PET-OMat-S (machine-learned potential) gives CdZn3SeS2Te (space group Imm2, no. 44) an atomic volume of 24.8 Å³/atom.

r2SCAN+rVV10 gives a neutral In-site vacancy (site 5 of 7) in In7GaP7Sb (space group Cm, no. 8) (32-site supercell) (remark: doubtful: the moment doesn't fit the electron count, so bands are partly filled on this k-mesh) a total spin magnetic moment of the cell of 2 μ_B and a maximum local spin moment of 0.364 μ_B.

GGA-PBEsol gives Ni replacing Pt in Y2Pt (space group Pnma, no. 62) (1/8 substitution) a DOS within ~0.4 eV of EF of 0.935 states/eV per atom.

SCAN+rVV10 gives Mn replacing Ni in BaNi2Cu3 (space group Cmcm, no. 63) (1/8 substitution) a DOS within ~0.4 eV of EF of 0.557 states/eV per atom, a spin polarization near EF of -22.46 %, a total spin magnetic moment of the cell of 6.439 μ_B and a maximum local spin moment of 3.944 μ_B.

GGA-PBEsol gives a (100) slab of PtPd5 (space group C2/m, no. 12) (t_film = 9.0 Å) a computed bandgap energy of 0.00 eV.

HSE predicts that Mn replacing In in InSnBr3 (space group R3c, no. 161) (1/6 substitution) has a computed widest DOS gap near the Fermi level EF of 1.545 eV, a computed gap between the highest occupied and lowest unoccupied levels of 0.000 eV, a total spin magnetic moment of the cell of 4 μ_B and a maximum local spin moment of 4.618 μ_B.

SevenNet-l3i5 (machine-learned potential) gives Se replacing O in SrCu2O2 (space group I4_1/amd, no. 141) (1/20 substitution) a substitution energy E_sub of 2.50 eV.

HSE predicts that a (010) slab of Ba2ThAg2Se5 (space group C2/m, no. 12) (t_film = 8.7 Å) has a computed lowest direct band-gap energy E_dir of 2.277 eV.